Simulation summary

When the gas-phase dissociative ionization e⁻ + SiCl2(NCMe) → SiCl(NCMe)⁺ + Cl + 2 e⁻ (NCMe: acetonitrile) is calculated with r2SCAN-D4//ωB97X-D3(BJ) (remark: not checked against measurements), the thermochemical threshold energy at 0 K is 10.24 eV.